Sc6Ge2PTe3(010) (space group C2/m, No. 12), 17.7 Å thick | HISS | vacuum work function 3.90 eV